Calculated properties

When the elementary step HI* → H* + I* on O/Ru(0001) (O precoverage 11.8 nm⁻²) (slab cell with a surface area of 1.02 nm²) is calculated with r2SCAN+rVV10//rev-vdW-DF2 (remark: the same calculation in rev-vdW-DF2 missed its lab check on clean surfaces' barriers; any barrier to entering the layer is left out; the saddle is mainly another motion than the bond's breaking), the apparent activation energy relative to the gas-phase reactant is -0.48 eV.

We ran RPBE//rev-vdW-DF2 on the reaction Rh(EtCp)(cod)* → Rh(cod)* + (EtCp)* on Rh(211) precovered with 7.9 NH per nm² (1.78 nm² cell, cod: 1,5-cyclooctadiene) (remark: any barrier to entering the layer is left out; only an estimate, as no saddle converged) and found that its apparent activation energy relative to the gas-phase reactant is 3.27 eV.